Calculated properties

Ca₂Cu₇Al₁₂ [P3̄, No. 147] by r2SCAN → Im ε_inter at ħω = 0.5 eV 112, Im ε_inter at ħω = 0.75 eV 70, Im ε_inter at ħω = 1 eV 52, Im ε_inter at ħω = 1.25 eV 39, Im ε_inter at ħω = 1.5 eV 29, Im ε_inter at ħω = 2 eV 28
Sc₃Mg₂Ag₄ [P3̄m1, No. 164] by r2SCAN → (ρλ)_max (worst transport axis) 15.9 ×10⁻¹⁶ Ω m²